Calculated properties

compound; case; method; result
the reactant complex of the gas-phase ligand exchange MoCp2Cl2 + AlH3 → MoHCpCl2 + AlH2Cp; singlet; ωB97X-D3(BJ); "r(Mo–C) of the scissile bond 2.22 angstrom; Mayer bond order of the Mo–C bond broken in the reaction 2.69; r(Al–H) of the scissile bond 1.61 angstrom; Mayer bond order of the Al–H bond broken in the reaction 0.90; Mo-H bond distance (bond that forms during the reaction) 3.71 angstrom; bond order (Mayer) of the Mo–H bond formed on going from reactants to products 0.00"
gas-phase protolysis MoH2(EtCp)2 + HCl → MoH2(EtCp)Cl + EtCpH; EtCpH: 1-ethylcyclopentadiene; ωB97X-D3(BJ); "Mo–C bond distance (reacting bond, first reactant) 2.22 angstrom; Mayer bond order of the reacting Mo-C bond in the first reactant 2.37; atomic charge of Mo in the first reactant from Hirshfeld population analysis 0.35 e; reacting H-Cl bond distance in reactant 2 1.28 angstrom; Mayer bond order of the reacting H-Cl bond in the second reactant 0.99"